Simulation summary

[transition-state theory on ωB97M-V//r2SCAN+rVV10] methylated amorphous SiO2 (a model of SiOCH), with 2.8 Si-CH3 and 1.4 OH per nm², carrying the product of O-H* + Mo(cht)(CO)3 → O-Mo(CO)3(cht·H)*, reaction Mo(CO)3(cht·H)* + H2 → Mo(CO)2(cht·H)(H2)* + CO, 1.45 nm² supercell, gas pressure 10 Pa (remark: not checked against measurements; an unconfirmed saddle; one patch of a glass that a learned potential made; the ligand could probably leave far faster unaided; the precursor's own reaction is doubtful; the slab may have a lower form; with estimated vibrations): log10 of the forward rate constant from the adsorbed state (s⁻¹) at 250 °C = 2.9
[transition-state theory on HSE06-D3(BJ)//r2SCAN+rVV10] amorphous HfO2 with 6.7 OH per nm², (cyclopentadienyl)indium adsorbed, 1.19 nm² cell, gas at 10 Pa (remark: not checked against measurements; one patch of a glass that a learned potential made): log10 θeq of the intact molecule at 250 °C, neglecting reactions = -2.8
[r2SCAN+rVV10] (2×1)-O/W(110) with 1/2 ML of O at 3-fold sites, RuO4 adsorbed, supercell area of 1.13 nm² (remark: not checked against measurements; a bond of the adsorbed molecule is much longer than in the gas; includes a rearrangement of the surface): molecular adsorption energy (negative if bound) = -7.41 eV
[transition-state theory on rev-vdW-DF2//r2SCAN+rVV10] bare TiN(100), RuO4 adsorbed on a full inhibitor layer of methanesulfonic acid (bound by MeSO3H → CH3SO3* + ½ H2; 5.6 per nm²), 1.78 nm² cell (remark: not checked against measurements; its electronic state is in doubt; the adsorbed precursor is ionized, so this holds only at about one per cell; with estimated vibrations): Arrhenius E_des for intact molecular desorption at 250 °C = 0.48 eV, log10(k_des/s⁻¹) for molecular desorption at 150 °C = 9.6, log10(k_des/s⁻¹) for molecular desorption at 250 °C = 10.7, log10(k_des/s⁻¹) for molecular desorption at 350 °C = 11.5
[transition-state theory on r2SCAN+rVV10] Ru(0001) (clean surface), reaction Hf(NMe2)4 → C8H23HfN4* + H* (by C-H scission; Hf(NMe2)4 = tetrakis(dimethylamido)hafnium) at a full inhibitor layer of butyl(dimethylamino)dimethylsilane (bound by SiMe2(nBu)(NMe2) → SiC8H20N* + ½ H2; 1.9 per nm²), less one molecule per cell,, 1.57 nm² supercell, gas pressure 10 Pa (remark: not checked against measurements; a higher saddle may lie on the way; an unconfirmed saddle; the inhibitors move aside, over an unknown barrier; with estimated vibrations): activation energy for reaction out of the adsorbed state from the Arrhenius equation at 250 °C = 0.20 eV, log10 of the forward prefactor in s⁻¹ at 250 °C, with the adsorbed state as the initial state = 13.1, log10 of the forward rate constant from the adsorbed state (s⁻¹) at 250 °C = 11.2, log10 of the fraction of impinging molecules that react at 250 °C = 0.0